Computed values

* ReAlSi (Cmcm), interstitial H: r²SCAN H–host binding energy for a single guest atom -1.75 eV, volume occupied by a single inserted H atom 3.3 Å^3, difference in total cell magnetic moment (with minus without one interstitial H atom) 0.00 Bohr magnetons
* AcPdCu$_4$ (Cmmm, #65), $\mathrm{H_{i}}$ center: r²SCAN H–host binding energy for a single guest atom -0.05 eV, volume occupied by a single inserted H atom 2.8 Å^3, difference in total cell magnetic moment (with minus without one interstitial H atom) 0.00 Bohr magnetons
* Al$_3$BO$_6$ (Pnma, #62), $\mathrm{H_{i}}$ center: r²SCAN H–host binding energy for a single guest atom -3.83 eV, volume occupied by a single inserted H atom 3.1 Å^3, difference in total cell magnetic moment (with minus without one interstitial H atom) 1 Bohr magnetons
* SmThAl$_6$ (P$\bar{6}$m2, #187), $\mathrm{H_{i}}$ center: r²SCAN (remark: 4f moments left out) H–host binding energy for a single guest atom -0.25 eV, volume occupied by a single inserted H atom 0.9 Å^3, difference in total cell magnetic moment (with minus without one interstitial H atom) 0.00 Bohr magnetons
* CaAl$_4$ (I4/mmm, #139), $\mathrm{H_{i}}$ center: r²SCAN H–host binding energy for a single guest atom -0.55 eV, volume occupied by a single inserted H atom 2.2 Å^3, difference in total cell magnetic moment (with minus without one interstitial H atom) 0.00 Bohr magnetons
* Er2Pt (Pnma), interstitial H: r²SCAN (remark: 4f moments left out) H–host binding energy for a single guest atom 0.52 eV, volume occupied by a single inserted H atom 0.9 Å^3, difference in total cell magnetic moment (with minus without one interstitial H atom) 0.00 Bohr magnetons
* La3Ni4 (R-3m), interstitial H: r²SCAN H–host binding energy for a single guest atom 0.81 eV, volume occupied by a single inserted H atom -3.1 Å^3, difference in total cell magnetic moment (with minus without one interstitial H atom) 1.75 Bohr magnetons
* CaLaNi$_3$ (Aem2, #39), $\mathrm{H_{i}}$ center: r²SCAN H–host binding energy for a single guest atom 0.47 eV, volume occupied by a single inserted H atom 3.2 Å^3, difference in total cell magnetic moment (with minus without one interstitial H atom) 0.00 Bohr magnetons